- SnSe2 (R-3m): r2SCAN+rVV10 frequency of the lowest Γ-point optical mode (negative values denote imaginary frequencies) 110.5 cm-1
- Sr3Ra3S2O4 (P-1): SCAN+rVV10 (remark: doubtful) mh* (harmonic average over directions) 1.017 m0
- ZnPbO2 (Pnma), under an applied pressure of 8 GPa: PBEsol frequency of the lowest Γ-point optical mode (negative values denote imaginary frequencies) 39.99 cm-1, average electronic part of the relative permittivity 7.774, orientationally averaged refractive index in the long-wavelength limit 2.788
- Cd2Zn3O5 (R3m): HSEsol theoretical lowest direct bandgap 1.399 eV [observed: Cd0.4Zn0.6O (alloy, wurtzite, P63mc): optical gap = 2.95 eV (direct, electrodeposited polycrystalline film, optical transmission)]
- CdSr2AsSb (Cmc2_1): HSE06 a-axis lattice constant 4.588 Å, length of lattice vector b 17.13 Å, unit-cell edge length c 8.035 Å, ρ 5.095 g/cm3, mean NN distance 2.932 Å
- SnCdNaKS4 (I-4): r²SCAN ρ 3.267 g/cm3, mean NN distance 2.568 Å, a-axis lattice constant 7.008 Å, unit-cell edge length c 8.722 Å, mean interatomic distance between potassium and its 4 nearest neighbouring atoms 3.210 Å, mean interatomic distance between sodium and its 4 nearest neighbouring atoms 2.788 Å
- Hf3TaPd2 (P4mm): r²SCAN volume per atom 19 A^3/atom
- Sr3Ba3AsP2Br3 (Cm): optB88-vdW (remark: doubtful: it includes the strain energy of another functional's geometry) E_form -1.8 eV atom⁻¹
- Cu2LaMg (Fm-3m), (111) plane strained biaxially by +3.6%: HSE06 (remark: without LO-TO splitting) highest-frequency Γ mode without LO–TO splitting 234 cm-1
- TaZrSeTe3 (P3m1), (0001) plane strained biaxially by -0.5%: HISS+SOC electronic DOS in a window of about ±0.2 eV centered on the Fermi energy 0.393 states/eV per atom
- Sn3SiCGe3 (Amm2): HSE06 (remark: doubtful: the cell and its end members may not have kept one structure) enthalpy of mixing ΔH_mix from the Amm2 end members Si4CGe3 and Sn4CGe3 24.05 meV per atom
- β-W, (001) plane strained biaxially by -1.5%: HSE06 (remark: without LO-TO splitting) highest-frequency Γ mode without LO–TO splitting 267 cm-1
- Ta2ZrHfSi2 (Cm): HSE06 theoretical energy band gap 0.0 eV
- Al2Zn2O5 (Ima2): PBEsol (remark: without LO-TO splitting) highest-frequency Γ mode without LO–TO splitting 797 cm-1
- Fe3Al2Pb (P-6m2): HSE06 volume per atom 17 A^3/atom
- Sr2GeS4 (P2_1/m): LDA (remark: doubtful: it includes the strain energy of another functional's geometry) E_form -1.5 eV atom⁻¹